Computed values

Formula; Space group; Case; Theory; Remark; Formation energy E_f [eV]
SrRhCoSi2; I-4m2; neutral V_Co center, pure-element reservoirs, 25-atom supercell; AM05; doubtful: it includes the strain energy of another functional's geometry; 2.03